Relaxed structures from a DFT study of interstitial Si in Bi3SbTe6 (R-3m)

They can include metastable forms and reference structures, such as a clean host or a free molecule. Learned potentials proposed many of the starting structures, and made any amorphous part.

A periodic cell (Bi18Sb6SiTe36, charge +3, net moment 1 μB), relaxed in DD-RSH-CAM:
61
Lattice="-4.3691 -2.5225 -10.4233 8.7383 5.045 -10.4233 0 -15.1351 0" pbc="T T T"
Te 4.348 -5.046 -20.818
Sb 4.356 -7.386 -18.984
Bi 4.363 -0.104 -18.95
Te 4.383 -10.122 -17.145
Te 2.252 -6.329 -17.094
Te 2.249 1.297 -17.128
Te 4.324 -2.495 -17.009
Si 4.388 2.534 -16.349
Te 0.01 -5.036 -14.303
Te -0.024 -12.664 -14.158
Te 2.236 -8.824 -14.194
Te 6.536 -8.803 -14.182
Te 4.384 -5.11 -14.234
Te 2.131 -1.253 -14.158
Te 6.581 -1.217 -14.192
Te 4.344 2.506 -13.828
Sb 4.424 -7.574 -12.556
Bi -2.229 -11.323 -12.512
Bi 0.024 -7.527 -12.533
Bi -2.1 -3.793 -12.489
Bi 2.186 -3.834 -12.512
Bi 6.601 -3.783 -12.533
Sb -0.033 -0.019 -12.521
Bi 1.999 -11.245 -12.331
Bi 4.366 -0.215 -12.328
Bi 6.706 3.872 -12.337
Te -2.186 -13.827 -10.445
Te 4.351 -10.093 -10.424
Te -0.074 -10.045 -10.405
Te -2.164 -6.326 -10.45
Te 2.171 -6.323 -10.395
Te 6.546 -6.278 -10.447
Te 4.371 -2.61 -10.403
Te -4.326 -2.496 -10.426
Te 0.036 -2.545 -10.445
Te 6.541 1.246 -10.425
Te 2.186 1.263 -10.356
Sb 0.15 -5.146 -8.561
Bi -2.056 -16.32 -8.491
Bi 6.46 -8.782 -8.525
Sb 4.198 2.425 -8.544
Bi -0.056 -12.606 -8.325
Bi 2.174 -8.869 -8.326
Bi -2.245 -8.776 -8.282
Bi 4.384 -5.123 -8.283
Bi 2.161 -1.312 -8.325
Bi 6.514 -1.25 -8.327
Te -2.283 -11.363 -6.667
Te 2.223 -11.423 -6.666
Te 0.014 -7.496 -6.67
Te 2.125 -3.865 -6.668
Te -2.206 -3.754 -6.723
Te 4.329 0.071 -6.668
Te 0.001 -15.131 -6.589
Te 4.37 -7.615 -6.585
Te 0.016 -10.089 -3.88
Te 2.244 -13.835 -3.778
Te 2.137 -6.259 -3.809
Te 0.011 -2.551 -3.759
Bi 0.033 -12.532 -2.063
Sb 0.022 -4.995 -2.135

A periodic cell (Bi18Sb6SiTe36, charge +2), relaxed in DD-RSH-CAM:
61
Lattice="-4.3691 -2.5225 -10.4233 8.7383 5.045 -10.4233 0 -15.1351 0" pbc="T T T"
Bi 4.436 -0.076 -18.838
Sb 4.318 -7.569 -18.731
Te 2.095 1.209 -17.23
Te 4.335 -10.026 -17.049
Te 2.217 -6.317 -17.037
Te 4.372 -2.555 -17.038
Te 4.395 2.538 -14.268
Te 2.259 -8.798 -14.229
Te 6.517 -8.769 -14.222
Te 0.027 -5.063 -14.233
Te 4.365 -5.078 -14.241
Te 6.617 -1.213 -14.23
Te -0.077 -12.783 -14.036
Te 2 -1.24 -14.037
Bi 2.252 -11.332 -12.479
Bi 0.046 -7.589 -12.515
Sb 4.397 -7.521 -12.54
Bi 6.558 -3.735 -12.515
Bi 4.42 0.049 -12.479
Bi 6.578 3.794 -12.515
Bi -2.245 -11.311 -12.417
Bi -2.154 -3.876 -12.437
Bi 2.191 -3.855 -12.42
Sb -0.048 -0.028 -12.137
Te 4.375 -10.042 -10.519
Te 6.598 1.24 -10.517
Te 0.014 -10.113 -10.425
Te -2.17 -6.33 -10.424
Te 2.185 -6.305 -10.425
Te 6.54 -6.282 -10.423
Te 4.357 -2.498 -10.424
Te 2.186 1.262 -10.424
Te -2.227 -13.853 -10.33
Te -0.004 -2.569 -10.331
Sb 4.418 2.548 -8.714
Bi -0.051 -12.663 -8.371
Bi 2.179 -8.755 -8.431
Bi 6.524 -8.733 -8.413
Bi 2.118 -1.279 -8.37
Bi 6.613 -1.299 -8.429
Bi -2.188 -8.878 -8.334
Sb -0.026 -5.09 -8.308
Bi 4.325 -5.023 -8.334
Bi -2.207 -1.273 -8.334
Te 2.372 -11.371 -6.812
Te 4.446 0.172 -6.811
Te -2.247 -11.399 -6.62
Te 0.005 -7.533 -6.61
Te 4.343 -7.548 -6.616
Te -2.147 -3.845 -6.627
Te 2.112 -3.813 -6.619
Te -0.025 -0.014 -6.581
Si 4.374 -12.603 -5.218
Te 0 -10.058 -3.811
Te 2.152 -6.293 -3.811
Te 0.037 -2.586 -3.799
Te 2.276 -13.819 -3.618
Sb 0.051 -5.043 -2.116
Bi -0.065 -12.539 -2.013
Te 0 -7.567 -0.001
Te 0 0 -0.001

A periodic cell (Bi18Sb6SiTe36, charge +1, net moment 1 μB), relaxed in DD-RSH-CAM:
61
Lattice="-4.3691 -2.5225 -10.4233 8.7383 5.045 -10.4233 0 -15.1351 0" pbc="T T T"
Sb 4.32 -7.462 -18.871
Bi 4.406 -0.07 -18.781
Te 4.383 -9.875 -17.228
Te 2.235 -6.308 -17.089
Te 4.371 -2.53 -17.021
Te 2.307 1.328 -16.807
Te 5.372 3.099 -14.958
Si 3.291 1.897 -14.435
Te -0.171 -12.652 -14.188
Te 2.256 -8.841 -14.174
Te 0.036 -5.084 -14.227
Te 4.381 -5.134 -14.177
Te 2.07 -1.395 -14.19
Te 6.58 -1.195 -14.175
Te 6.597 -8.764 -14.089
Bi 2.079 -11.426 -12.613
Bi 4.254 -0.058 -12.614
Bi 0.026 -7.596 -12.471
Bi 6.545 -3.75 -12.472
Sb -0.068 -0.042 -12.472
Bi -2.261 -11.289 -12.442
Sb 4.395 -7.606 -12.42
Bi 2.203 -3.884 -12.443
Bi -2.092 -3.812 -12.42
Bi 6.694 3.863 -12.272
Te -2.129 -13.846 -10.408
Te -0.011 -10.098 -10.396
Te 4.36 -10.123 -10.433
Te 2.249 -6.397 -10.434
Te -2.185 -6.312 -10.399
Te 6.55 -6.308 -10.4
Te -4.295 -2.482 -10.383
Te 0.053 -2.494 -10.407
Te 4.359 -2.532 -10.395
Te 8.694 -2.424 -10.434
Te 6.523 1.266 -10.432
Te 2.238 1.289 -10.286
Bi -2.185 -8.847 -8.371
Bi 6.513 -8.765 -8.358
Sb 0.069 -5.142 -8.446
Bi 4.356 -5.04 -8.374
Bi -2.107 -1.218 -8.415
Sb 4.209 2.428 -8.441
Bi -0.051 -12.621 -8.325
Bi 2.21 -8.868 -8.345
Bi 2.153 -1.306 -8.324
Bi 6.536 -1.225 -8.347
Te -1.991 -3.883 -6.804
Te 0.026 -7.526 -6.664
Te -2.279 -11.364 -6.648
Te 2.223 -11.412 -6.633
Te 4.365 -7.561 -6.597
Te 2.132 -3.865 -6.647
Te -0.003 -0.003 -6.572
Te 4.343 0.061 -6.636
Te -0.011 -10.046 -3.806
Te 2.117 -6.256 -3.753
Te 0.076 -2.52 -3.668
Te 2.244 1.296 -3.712
Bi 0.024 -12.521 -1.995
Sb -0.018 -5.007 -1.998

A periodic cell (Bi18Sb6SiTe36), relaxed in DD-RSH-CAM:
61
Lattice="-4.3691 -2.5225 -10.4233 8.7383 5.045 -10.4233 0 -15.1351 0" pbc="T T T"
Sb 4.38 -7.54 -18.851
Bi 4.388 0.006 -18.858
Te 2.236 -13.651 -17.2
Te 2.275 -6.32 -17.156
Te 4.365 -9.973 -17.133
Te 4.338 -2.506 -17.05
Te 4.385 -12.561 -14.302
Te 6.497 -8.746 -14.257
Te 4.38 -5.006 -14.341
Te 6.615 -1.144 -14.257
Te -0.01 -12.719 -14.177
Te 2.226 -8.809 -14.207
Te 2.035 -1.24 -14.224
Te -0.005 -5.163 -14.147
Bi 6.548 -3.743 -12.614
Bi -2.196 -11.343 -12.533
Bi 2.211 -11.348 -12.512
Bi 6.559 -11.316 -12.529
Sb 4.386 -7.568 -12.509
Bi -2.207 -3.853 -12.475
Bi 2.242 -3.815 -12.523
Bi 4.407 0.057 -12.526
Sb 0.022 -15.114 -12.361
Bi 0.008 -7.605 -12.444
Te 4.392 -9.915 -10.589
Te 2.187 -6.271 -10.453
Te 6.554 -6.189 -10.534
Te 4.37 -2.476 -10.495
Te 6.548 1.293 -10.502
Te -2.184 -13.862 -10.436
Te -0.023 -10.159 -10.422
Te -2.216 -6.339 -10.447
Te -0.03 -2.566 -10.44
Te 2.235 1.271 -10.409
Bi 2.161 -8.74 -8.474
Bi 6.579 -8.657 -8.499
Bi 2.074 -1.319 -8.471
Bi 6.588 -1.274 -8.45
Bi -2.179 -16.376 -8.425
Bi -0.006 -12.652 -8.422
Sb 4.514 -12.401 -8.403
Bi -2.232 -8.841 -8.395
Sb -0.039 -5.078 -8.394
Bi 4.354 -5.027 -8.43
Te -2.241 -11.388 -6.675
Te 2.28 -11.304 -6.745
Te -0.01 -7.536 -6.672
Te 4.364 -7.525 -6.686
Te 2.076 -3.868 -6.724
Te -2.136 -3.805 -6.693
Te -0.004 -0.029 -6.63
Te 4.303 -0.653 -6.489
Si 4.316 1.876 -5.847
Te 0.004 -10.055 -3.914
Te 2.132 -6.269 -3.795
Te 0.001 -2.579 -3.82
Te 2.277 1.266 -3.727
Bi -0.019 -12.547 -2.113
Sb 0.002 -5.026 -2.063
Te -0.005 -7.544 -0.066
Te 0.001 -15.1 -0.044

A periodic cell (Bi18Sb6SiTe36, charge +1, net moment 1 μB), relaxed in DD-RSH-CAM:
61
Lattice="-4.3691 -2.5225 -10.4233 8.7383 5.045 -10.4233 0 -15.1351 0" pbc="T T T"
Bi 4.446 -0.042 -18.815
Sb 4.325 -7.535 -18.736
Te 2.081 1.202 -17.202
Te 4.336 -10.018 -17.051
Te 2.216 -6.306 -17.043
Te 4.375 -2.546 -17.045
Te 4.394 2.537 -14.289
Te 2.254 -8.788 -14.21
Te 6.51 -8.763 -14.221
Te 0.019 -5.062 -14.227
Te 4.355 -5.071 -14.23
Te 6.623 -1.222 -14.212
Te -0.066 -12.771 -14.042
Te 2.014 -1.238 -14.042
Bi 2.269 -11.332 -12.474
Bi 0.01 -7.578 -12.49
Sb 4.366 -7.511 -12.535
Bi -2.186 -3.869 -12.458
Bi 6.55 -3.77 -12.49
Bi 4.427 0.063 -12.475
Bi 6.588 3.803 -12.53
Bi -2.242 -11.329 -12.416
Bi 2.176 -3.843 -12.417
Sb -0.05 -0.028 -12.151
Te 4.387 -10.045 -10.522
Te 6.601 1.255 -10.522
Te 0.02 -10.123 -10.425
Te -2.169 -6.331 -10.424
Te 2.186 -6.306 -10.425
Te 6.54 -6.28 -10.424
Te 4.351 -2.488 -10.424
Te 2.185 1.262 -10.425
Te -2.231 -13.866 -10.327
Te -0.017 -2.567 -10.327
Sb 4.419 2.55 -8.7
Bi -0.058 -12.676 -8.376
Bi -2.179 -8.841 -8.359
Bi 2.195 -8.768 -8.433
Bi 6.557 -8.741 -8.391
Bi 4.361 -5.033 -8.36
Bi 2.101 -1.279 -8.375
Bi 6.611 -1.282 -8.432
Sb 0.006 -5.1 -8.314
Bi -2.217 -1.28 -8.319
Te 2.357 -11.373 -6.807
Te 4.436 0.16 -6.806
Te -2.253 -11.39 -6.637
Te 0.016 -7.54 -6.619
Te 4.352 -7.549 -6.623
Te -2.139 -3.85 -6.628
Te 2.117 -3.823 -6.638
Te -0.024 -0.014 -6.56
Si 4.371 -12.607 -5.215
Te -0.004 -10.065 -3.804
Te 2.154 -6.306 -3.806
Te 0.035 -2.594 -3.798
Te 2.289 1.322 -3.647
Sb 0.046 -5.077 -2.112
Bi -0.075 -12.572 -2.036
Te 0.001 -7.567 -0.001
Te 0.001 0 -0.002

A periodic cell (Bi18Sb6SiTe36, charge +2), relaxed in HSE06:
61
Lattice="-4.3691 -2.5225 -10.4233 8.7383 5.045 -10.4233 0 -15.1351 0" pbc="T T T"
Te 4.365 -5.082 -20.756
Sb 4.339 -7.609 -18.754
Bi 4.323 -0.052 -18.811
Te 4.376 -10.047 -17.074
Te 2.229 -6.362 -17.079
Te 2.127 1.216 -17.079
Te 4.343 -2.533 -17.037
Te -0.006 -12.653 -14.191
Te 4.365 -12.582 -14.19
Te 2.242 -8.783 -14.188
Te 6.512 -8.814 -14.199
Te 4.398 -5.113 -14.188
Te 0.031 -5.032 -14.228
Te 2.144 -1.202 -14.183
Te 6.653 -1.195 -14.015
Sb 0.029 -15.092 -12.512
Bi 2.18 -11.313 -12.49
Sb 4.414 -7.575 -12.541
Bi 0.047 -7.516 -12.455
Bi -2.11 -3.765 -12.46
Bi 2.214 -3.771 -12.497
Bi -2.181 -11.413 -12.408
Bi 6.495 -11.313 -12.405
Bi 6.58 -3.878 -12.424
Bi 4.299 0.068 -12.423
Te 2.214 -6.327 -10.511
Te 0.007 -2.483 -10.508
Te -2.184 -13.874 -10.421
Te 2.175 -13.859 -10.427
Te -0.015 -10.064 -10.418
Te 4.368 -10.088 -10.421
Te -2.179 -6.302 -10.414
Te 6.562 -6.32 -10.423
Te -4.354 -2.547 -10.425
Te 4.371 -2.52 -10.419
Te 6.526 1.285 -10.328
Sb 0.033 -5.033 -8.708
Bi -2.187 -16.332 -8.437
Bi -0.034 -12.588 -8.353
Bi 2.241 -8.863 -8.436
Bi 6.558 -8.868 -8.351
Bi -2.255 -8.843 -8.381
Bi 4.434 -5.107 -8.411
Bi 2.159 -1.173 -8.408
Sb 4.323 -12.605 -8.3
Bi 6.525 -1.272 -8.343
Te 0.07 -7.393 -6.822
Te -2.001 -3.813 -6.822
Te 2.096 -3.841 -6.818
Te -0.027 -15.117 -6.652
Te -2.255 -11.378 -6.664
Te 4.373 -7.596 -6.65
Te 4.342 0.071 -6.651
Te 2.225 -11.363 -6.642
Si 0 -5.036 -5.212
Te 0.026 -10.106 -3.764
Te 2.255 1.289 -3.757
Te 2.004 -6.275 -3.599
Te -0.068 -2.692 -3.596
Bi 0.034 -12.635 -2.066
Sb -0.041 -5.062 -1.717

A periodic cell (Bi18Sb6SiTe36, charge +2), relaxed in r2SCAN+rVV10:
61
Lattice="-4.3691 -2.5225 -10.4233 8.7383 5.045 -10.4233 0 -15.1351 0" pbc="T T T"
Sb 4.4 -7.543 -19.144
Bi 4.342 0.019 -18.763
Te 4.43 -9.932 -17.227
Te 2.355 -6.329 -17.226
Te 2.127 -13.896 -17.051
Te 4.346 -2.512 -17.032
Si 4.376 -7.571 -15.635
Te 0.028 -12.672 -14.217
Te 0.009 -5.02 -14.227
Te 2.151 -1.252 -14.224
Te 6.616 -1.237 -14.215
Te 4.395 2.513 -14.226
Te 2.275 -8.787 -14.041
Te 6.39 -8.808 -14.041
Te 4.31 -5.202 -14.041
Bi -2.161 -11.334 -12.513
Bi 6.615 -3.768 -12.465
Bi -2.185 -3.748 -12.5
Sb 0.054 0.002 -12.517
Bi 4.397 -0.021 -12.501
Bi 2.206 -11.444 -12.431
Bi -0.067 -7.503 -12.433
Bi 2.135 -3.748 -12.414
Bi 6.558 3.72 -12.411
Sb 4.331 -7.598 -12.126
Te -2.139 -13.89 -10.505
Te 0.002 -10.09 -10.42
Te 8.728 -10.07 -10.422
Te -2.196 -6.288 -10.422
Te 6.559 -6.305 -10.417
Te 0 -2.522 -10.422
Te 4.383 -2.541 -10.417
Te 2.2 1.241 -10.425
Te 6.555 1.259 -10.421
Te 4.369 -10.137 -10.33
Te 2.143 -6.293 -10.336
Bi 0.064 -12.675 -8.403
Bi 6.492 -8.844 -8.379
Bi -2.206 -8.745 -8.403
Bi 4.328 -5.093 -8.374
Bi -2.13 -1.295 -8.428
Bi 6.552 -1.198 -8.427
Bi 2.164 -8.846 -8.328
Sb -0.051 -5.047 -8.327
Bi 2.186 -1.297 -8.342
Sb 4.351 2.477 -8.305
Te -2.262 -11.391 -6.79
Te 2.23 -11.406 -6.624
Te 4.357 -7.576 -6.578
Te -0.024 -7.509 -6.626
Te -2.148 -3.791 -6.619
Te 2.135 -3.83 -6.634
Te -0.003 -0.025 -6.61
Te 4.38 0.035 -6.612
Te 2.237 -13.828 -3.787
Te 0.018 -10.075 -3.84
Te 2.142 -6.252 -3.792
Te -0.011 -2.56 -3.802
Sb 0.018 -5.001 -2.11
Bi 0.046 -12.564 -2.045
Te 0.001 -7.525 -0.084
